compound & space group & system & functional & remark & result \\
\hline
amorphous phase of In-Ga-Zn-O with 1:3:2 cation stoichiometry & - & O atom (bonded to 2 In and 1 Ga; 2.73 Å from the defect) at an O vacancy (charge 0; the missing O was bonded to 2 Ga and 1 Zn; nearest metals Ga at 1.5 Å, Ga at 1.5 Å, Zn at 2.0 Å, Ga at 2.9 Å and Zn at 3.5 Å) & LAK on r²SCAN geometries & such values missed their lab check; a learned potential made the glass & C_Q(¹⁷O) 3.88 MHz \\
indium monophosphide & F$\bar{4}$3m, cubic & ordered substitutional alloy with Sn occupying 1/8 of the In sites, neutral In7SnP8 cell of symmetry F-43m, in tension along [111], other stresses relaxed & r2SCAN & - & tensile stress (true) at 1% extension 0.65 GPa; tensile stress (true) at 2.5% extension 1.84 GPa; tensile stress (true) at 5% extension 4.01 GPa; tensile stress (true) at 7.5% extension 6.15 GPa; tensile stress (true) at 10% extension 8.10 GPa; tensile stress (true) at 12.5% extension 9.71 GPa \\
amorphous SiO_x network with stoichiometry x = 1.75 (represented by Si$_{40}$O$_{70}$) & - & reaction Si-O + HCl → Si-Cl + H-O of one molecule with one Si-O bond, at one 1.62 Å bond picked as typical, with the attacked Si bonded to 3 O and 1 Si, and the leaving O to 2 Si at an angle of 156° to the bond & r²SCAN on r²SCAN+rVV10 geometries & not checked against measurements; the glass is a bond-switching model & pre-reaction complex (PRC) formation energy from the free gas molecule and the empty glass host 1.16 eV \\
cation-codoped polar orthorhombic HfO$_{2}$ containing Sc (12.5% of cation sites) and W (6.25% of cation sites) & - & stress-free, one quasi-random Hf26Sc4W2O64 cell, uniform polarization reversal with the polar and spacer layers swapping roles & LDA & not checked against measurements & E$_{reversed}$ − E$_{initial}$ (dopants fixed in place) -1.5 meV per formula unit; half of the polarisation reversal 2P_s along the c-axis 55.2 μC/cm² \\
the reaction SiI3CH3* → SiI2CH3* + I* on Si-terminated Mo5Si3(110) & - & - & r²SCAN+rVV10//rev-vdW-DF2 & not checked against measurements & ΔE$_{rxn}$ (species adsorbed separately) -1.72 eV \\
Hf$_{2}$Si$_{2}$O$_{5}$N$_{2}$ glass & - & reaction Si-N + H2 → Si-H + H-N of one molecule with one Si-N bond, at the bond with the lowest transition state found & PBE0-D3(BJ) on r²SCAN+rVV10 geometries & barely checked against measurements; a learned potential made the glass; probably about 0.2 eV too low, to judge by coupled cluster on molecules; the search is unsure in glasses with a metal; the attacked bond doesn't fully break; a higher saddle may lie on the way & activation energy E$_{a}$ from the lowest-energy pre-reaction state at the bond 1.22 eV \\
β-Si3N4(0001) with 6.0 NH2 and 6.0 NH per nm² & - & reaction N-H* + VO(OiPr)3 → N-VO(OiPr)2* + iPrOH (first ligand exchange), 1.50 nm² cell & transition-state theory on r²SCAN+rVV10 & this method missed its lab check on barriers & log10 k$_{ads}$→TS (k in s⁻¹) at 100 °C -0.2; log10 k$_{ads}$→TS (k in s⁻¹) at 200 °C 2.5; log10 k$_{ads}$→TS (k in s⁻¹) at 300 °C 4.2; log10 k$_{ads}$→TS (k in s⁻¹) at 400 °C 5.4 \\
cubic gallium monoarsenide & - & gallium–nitrogen complex (GaAs–NAs), charge 0, spin 1, about Cs symmetry, nucleus: N with 4 Ga at 2.04 to 2.06 Å, part of the defect, 3.96 Å from the atom with the most spin & PBEsol on HSE06 geometries & the ground state is unsure & ¹⁴N Fermi contact hyperfine constant -0.44 MHz; ¹⁴N anisotropic hyperfine constant b (A∥ = a + 2b) -0.09 MHz; quadrupolar coupling constant C$_{Q}$ for nitrogen-14 -0.51 MHz; ∫(ρ↑ − ρ↓) dV over the atom's Voronoi cell -0.001 electrons \\
amorphous Ga-Zn-O with Ga:Zn = 1:2 & - & Zn atom (bonded to 4 O; 3.77 Å from the defect) at an O vacancy (charge 0; the missing O was bonded to 3 Ga; nearest metals Ga at 1.4 Å, Ga at 1.7 Å, Ga at 2.4 Å, Zn at 3.4 Å and Zn at 3.7 Å) & r2SCAN & not checked against measurements; a learned potential made the glass; includes a lasting rearrangement of the glass; with the core hole its sign may differ & initial-state Zn 1s core-level binding energy shift relative to the Zn average in the defect-free film -0.31 eV; change in the atom's initial-state Zn 1s binding energy on introducing the defect -0.04 eV \\
ordered Mg$_{0.25}$Zn$_{0.75}$Se & P$\bar{4}$3m, cubic & cobalt replacing zinc (CoZn), an ordered alloy, with the pure elements as reservoirs & HSE06 & a hybrid suits this metal reservoir poorly; not checked against measurements & defect formation energy at mid-gap 0.22 eV; lowest-formation-energy charge state at midgap 0.00 e; formation energy E$_{f}$ of the defect with charge 0 for a Fermi level at the top of the valence band 0.22 eV \\
bixbyite indium sesquioxide & Ia$\bar{3}$, cubic & molybdenum–silicon complex (MoIn–SiIn), charge +2, spin 1, on the In site with 6 O at a mean 2.19 Å and the In site with 6 O at a mean 2.19 Å, about C1 symmetry, nucleus: Si with 4 O at 1.68 to 1.70 Å, part of the defect, 3.38 Å from the atom with the most spin & DD-PBE0 on HSE06 geometries & - & ∫(ρ↑ − ρ↓) dV over the atom's Voronoi cell 0.002 electrons \\
clean Si(001)-2×1 & - & band of the Si-H stretch of SiH3 bonded to Si (the higher in wavenumber of 2 such; one mode per cell) at the reacting site after the step Si2H6(g) → Si2H5* + H* (at the two atoms of one dimer (bare Si and bare C)), 2.4 nm² cell & r²SCAN+rVV10 & not checked against measurements; the product may have lower forms & infrared intensity I$_{⊥}$ (per cell, field perpendicular to the surface plane) 0.8 km/mol \\
niobium(III) nitride & P$\bar{6}$m2, hexagonal & indium diffusing by the vacancy mechanism, on Nb's site, paired with a vacancy of Nb & r2SCAN & not checked against measurements & solute–vacancy binding energy (positive = attractive) 0.58 eV \\
cubic Y2O3 & Ia-3 & Al on Y's site next to interstitial H, charge +2, spin 1/2, on the Y site with 6 O at a mean 2.28 Å, about C1 symmetry, nucleus: Al with 4 O at 1.80 to 1.82 Å, part of the defect, 3.09 Å from the atom with the most spin & r²SCAN on HSE06 geometries & - & ∫(ρ↑ − ρ↓) dV over the atom's Voronoi cell -0.005 electrons \\
interstitial-type N defect near the boundary of non-crystalline Al$_{2}$O$_{3}$ on non-crystalline InGaZn$_{4}$O$_{7}$ & - & 1.7 Å into the amorphous InGaZn4O7 from interface 1, bonded to 1 Al + 2 O at charge +3, bonded to 1 O + 3 Zn at charge -1 & HSE06 & one site in one model; one charge is only metastable; the glass itself may hold the carrier; not converged with the cell's size; its depth differs with its charge; this method missed its lab check & vertical transition level relative to the a-InGaZn$_{4}$O$_{7}$ valence band maximum, q = +1 → +2 0.90 eV; relaxation energy after the vertical transition from charge +1 to +2 1.87 eV; ΔQ between the relaxed geometries of charge states +2 and +1 4.5 amu^½ Å \\
rhombohedral InGaZnO$_{4}$ (R3m) with B substituting for 11.1% of the Zn (1.4×10²¹ dopants per cm³) & - & crystal with Ga and Zn in separate layers, periodic array of neutral dopants, at the undoped r2SCAN lattice, site symmetry m, no spin-orbit coupling & HSE06 on r²SCAN geometries & this method missed its lab check; another form is close in energy, and other methods may prefer it & Moss–Burstein shift from rigid-band filling of the pure host to the same electron concentration 1.341 eV; optical effective mass m*$_{opt}$ from rigidly filling the undoped host's conduction band with as many electrons 0.455 mₑ; unscreened plasma energy of the undoped host in the rigid-band approximation at the same electron concentration 2.03 eV \\
ZnO (hexagonal, P63mc) with 6.25% Ge occupancy on the Zn site (2.6×10²¹ cm⁻³) & - & periodic array of neutral dopants, at the undoped r2SCAN lattice, site symmetry m, no spin-orbit coupling & r2SCAN & not checked against measurements & computed mean energy of the in-gap dopant band (VBM = 0) 0.81 eV; computed energy of the in-gap impurity band bottom with respect to the valence band edge 0.27 eV; computed top of the impurity band in the band gap, measured from the valence band maximum 0.92 eV; occupancy of the in-gap impurity band 100 %; Ge-projected weight of the in-gap impurity band 26 %; contribution from the neighbours of Ge to the impurity band in the band gap 50 % \\
F-43m ZnTe host with sodium incorporated at 1.56% of the zinc lattice positions (2.8×10²⁰ cm⁻³) & - & periodic array of neutral dopants, at the undoped r2SCAN+rVV10 lattice, no spin-orbit coupling & LAK on r²SCAN geometries & the same calculation in HSE06 missed its lab check & Burstein–Moss shift ΔE$_{BM}$ (undoped host, rigid bands, same hole concentration) 0.192 eV; Drude effective mass for an equal density of holes in the rigid bands of the undoped host 0.517 mₑ; bare plasma energy for the same number of holes in the rigid bands of the undoped host 0.861 eV \\
alpha-aluminium oxide & R$\bar{3}$c, rhombohedral & sodium in an interstitial position ($\mathrm{Na_{i}}$), charge +1 & PBEsol (partly with r²SCAN force constants) + T-matrix & not checked against measurements; the defect's scattering is probably a little low; a charged defect's resonance can depend on the cell's size & lowest phonon scattering resonance frequency (sharp or broad) from phase-shift analysis 7.2 THz \\
the reaction Co(CO)3(NO)* → Co(CO)2(NO)* + CO* on Si-terminated CoSi2(111) precovered with 5.4 Co per nm² & - & 1.12 nm² cell & optB88-vdW//rev-vdW-DF2 & the same calculation in rev-vdW-DF2 missed its lab check on clean surfaces' barriers; an adsorbed state may be short-lived; it may split as it lands; no saddle was found on the path & activation energy along the proposed path, from the adsorbed reactant 0.03 eV \\
niobium trialuminide & I4/mmm, tetragonal & tungsten replacing aluminum (WAl), the lowest of the inequivalent sites & optB86b-vdW on r²SCAN geometries & not checked against measurements & W impurity formation energy, referenced to bulk W and bulk Al 2.28 eV \\
amorphous SiO2 with 4.1 OH per nm² & - & Al atom (bonded to 3 O of the surface) of the adsorbed product of the step O-H* + (O)2AlMe* → (O)3Al* + CH4 (earlier: AlMe3 monomer binds at O-H and loses Me as CH4, then the grafted group loses Me as CH4 to another O-H), coverage 0.69 per nm² & r²SCAN ΔSCF on r²SCAN+rVV10 geometries & not checked against measurements; one small patch, and a learned potential made the glass; the surface is metastable, as it has a lower form; the product may have lower forms & aluminum 2p3/2 core-electron binding energy shift (ΔCEBE) from Al bonded to 3 C in an isolated Al(CH₃)₃ molecule 2.35 eV; initial-state Al 2p3/2 chemical shift relative to Al bonded to 3 C in gaseous trimethylaluminum (AlMe3) 2.60 eV; final-state (screening) contribution to the Al 2p3/2 core-level shift relative to Al bonded to 3 C in gaseous AlMe3 -0.25 eV \\
amorphous phase of In-Ga-Zn-O with 1:1:4 cation stoichiometry & - & Zn atom (neighbours O at 1.88, 1.92 and 2.03 Å; nearest metal Zn at 2.64 Å; 1.77 Å from the defect) at an O vacancy with one H 2.3 Å away (charge 0; as H on metal; the missing O was bonded to 1 In and 3 Zn; the metals nearest to the vacant site are Zn at 1.7 Å, Zn at 1.8 Å, Zn at 1.8 Å, In at 2.3 Å and Ga at 3.6 Å) & LAK on r²SCAN geometries & not checked against measurements; a learned potential made the glass; it may ionize in a larger cell; the isotropic part lacks core polarization; this form is never the stable one in HSE06 & isotropic ⁶⁷Zn hyperfine coupling constant 120 MHz; smallest-magnitude ⁶⁷Zn A-tensor principal component 108 MHz; intermediate-magnitude principal component of the zinc-67 hyperfine interaction 113 MHz; zinc-67 principal hyperfine parameter A of largest magnitude 140 MHz \\
gas-phase conversion of BCl$_{3}$ to BCl$_{2}$OCH$_{2}$CH$_{3}$ via protonolysis by CH$_{3}$CH$_{2}$OH with release of HCl & - & - & transition-state theory with Eckart tunneling on ωB97M-V//ωB97X-D3(BJ) & this method missed its lab check on rates & base-10 logarithm of the limiting high-pressure rate constant k$_{∞}$ in cm³ molecule⁻¹ s⁻¹ at 100 °C -16.7; base-10 logarithm of the limiting high-pressure rate constant k$_{∞}$ in cm³ molecule⁻¹ s⁻¹ at 200 °C -16.3; base-10 logarithm of the limiting high-pressure rate constant k$_{∞}$ in cm³ molecule⁻¹ s⁻¹ at 300 °C -15.9; base-10 logarithm of the limiting high-pressure rate constant k$_{∞}$ in cm³ molecule⁻¹ s⁻¹ at 400 °C -15.6 \\